We ran DD-PBE0 on HSE06 geometries on the (O_{i}–H_{i}) defect complex in HfO2 (hafnium oxide) (Pca21) (charge 0, spin 1/2, about C1 symmetry, nucleus: Hf with 7 O at 2.02 to 2.24 Å, 2.08 Å from the atom with the most spin) (remark: this charge is never the stable one; the electron may be partly the host's own; the isotropic part lacks core polarization) and found that its ¹⁷⁷Hf Fermi contact hyperfine interaction is -22.0 MHz and its ¹⁷⁷Hf anisotropic hyperfine parameter b (A∥ = a + 2b) is -0.54 MHz.
When an Al_{Zr} center in ordered Hf0.5Zr0.5O2 (Pc) (polar orthorhombic phase, Hf and Zr in alternate (001) planes, charge 0, spin 1/2, about C1 symmetry, nucleus: Hf with 7 O at 2.01 to 2.35 Å, 2.35 Å from the atom with the most spin) is calculated with PBEsol on HSE06 geometries (remark: a lower, rearranged state exists; the isotropic part lacks core polarization), the ¹⁷⁷Hf Fermi contact hyperfine interaction is -7.87 MHz and the ¹⁷⁷Hf anisotropic hyperfine parameter b (A∥ = a + 2b) is -0.21 MHz.
When N on O's site next to a vacancy of O in HfSiO4 (I41/amd) (charge 0, spin 1/2, about Cs symmetry, nucleus: Hf with 6 O at 2.05 to 2.26 Å and 1 N at 2.11 Å, 3.05 Å from the atom with the most spin) is calculated with PBEsol on HSE06 geometries (remark: this charge is never the stable one; the isotropic part lacks core polarization), the ¹⁷⁷Hf Fermi contact hyperfine interaction is -9.88 MHz and the ¹⁷⁷Hf anisotropic hyperfine parameter b (A∥ = a + 2b) is 1.60 MHz.